r²SCAN + T-matrix and Boltzmann transport predicts that interstitial Mg in rhombohedral ZnInGaO4 (No. 160) (ordered cell, defect charge +2, defect density 1e20 cm⁻³, scattering by free carriers not included) (remark: this method missed its lab check on dopants that give free carriers; the defect's scattering is probably a little low; the real, disordered material conducts heat much less well) has a lattice thermal conductivity perpendicular to the c axis at 300 K of 20.7 W/m·K and a κL ∥ c at 300 K of 17.1 W/m·K.